First-principles data

compound, space group, method, area-normalized exfoliation energy [meV/Å^2], E_exf per atom [meV/atom], rigid-layer exfoliation energy [meV/Å^2], ionization potential of the 2D sheet [eV]
C12H12Eu2O16, P-1, r2SCAN+rVV10, 30.0, 39, 39.3, 6.49